DFT results

ordered HfSi$_{0.75}$Ge$_{0.25}$ (space group No. 6)
functional: LDA
remark: doubtful: it includes the strain energy of another functional's geometry
energy of mixing from HfGe and HfSi in the Pnma structure: 5.165 meV/atom